compound & symmetry & functional & result \\
\hline
tetragonal CaOs$_2$Al$_3$ & P4/mmm & HISS & elastic tensor component C$_{33}$ 140.0 GPa; elastic tensor component C$_{44}$ 90.43 GPa; Poisson's ratio (Hill) 0.211; aggregate compressional wave velocity V$_P$ 5.328 km/s; S-wave velocity of the polycrystalline material 3.226 km/s; Debye temperature Θ$_D$ from the average sound velocity 417.9 K \\
tetragonal K$_5$NaO$_2$Po & P4/mmm & DFT (PBEsol) & elastic tensor component C$_{33}$ 29.33 GPa; elastic tensor component C$_{44}$ 6.09 GPa; Poisson's ratio (Hill) 0.316; aggregate compressional wave velocity V$_P$ 3.393 km/s; S-wave velocity of the polycrystalline material 1.762 km/s; Debye temperature Θ$_D$ from the average sound velocity 186.1 K \\
tetragonal Nb$_2$PtNi & P4/mmm & DFT (PBEsol) & elastic tensor component C$_{33}$ 389.4 GPa; elastic tensor component C$_{44}$ 140.5 GPa; isotropically averaged Drude plasma energy 6.460 eV; ħω_p,ab 6.447 eV; Drude ħω_p (c-axis component) 6.485 eV; orientation-averaged ρλ product 7.460 10⁻¹⁶ Ω m² \\
trigonal ZrSn$_2$S$_2$Se$_4$ & P3m1 & rVV10 & elastic tensor component C$_{33}$ 36.55 GPa; elastic tensor component C$_{44}$ 9.59 GPa; Poisson's ratio (Hill) 0.268 \\